Computed values

InGaZnO4 in the amorphous phase, O atom (bonded to 1 In, 1 Ga and 2 Zn; 3.97 Å from the defect) at an O vacancy holding two H (charge 0; as two H on metals; the missing O was bonded to 2 In and 1 Zn; nearest metals In at 2.0 Å, In at 2.4 Å, Zn at 3.2 Å, Ga at 3.3 Å and Ga at 3.6 Å) by LAK on r2SCAN geometries (remark: such values missed their lab check; a learned potential made the glass) => C_Q(¹⁷O) 2.55 MHz